Q: What does DFT (r2SCAN) give for YSc2N3 [C2/m, #12]?
A: The calculated maximum gap around the Fermi energy is 0.450 eV and the calculated occupied-unoccupied gap is 0.450 eV.

Q: What does DFT-PBEsol give for Ga5AlP4As2 [P3m1, #156]?
A: The calculated maximum gap around the Fermi energy is 0.883 eV and the calculated occupied-unoccupied gap is 0.883 eV.